Computed values

Formula; Symmetry; Method; Remark; net magnetic moment μ [μ_B/atom]
Na24Er7BiBr48; P-1, triclinic; r2SCAN+rVV10; 4f moments left out; 0.0
GeSiO4; P3121, trigonal; r²SCAN; -; 0.0